| Formula | Symmetry | Case | Method | Electron affinity [eV] |
|---|---|---|---|---|
| trigonal MgZn₃O₄ | P3m1, No. 156 | (11-20) face, 6.5 Å film | r2SCAN | 3.86 |